Simulation summary

Q: What does r2SCAN molecular dynamics give for the recoil ejection of TiO from the surface of initially bare TiN(100), with N replaced by 2 O at 8.4 per nm² (kick along the outward normal to the group TiO as a whole with ligands that it shared with its neighbours, which has 3 Ti-O and 1 O-Ti bonds to the surface and whose Ti lies 0.61 Å below the highest atom, 0.71 nm² cell at 0 K, one trajectory after a recoil of 13.89 eV)?
A: The upward displacement of the TiO after 8.35 fs is 0.53 Å, the upward displacement of the TiO after 17.56 fs is 1.05 Å, the upward displacement of the TiO after 27.3 fs is 1.56 Å, the upward displacement of the TiO after 37.92 fs is 2.03 Å, the upward displacement of the TiO after 52.74 fs is 2.57 Å and the upward displacement of the TiO after 68.64 fs is 3.01 Å.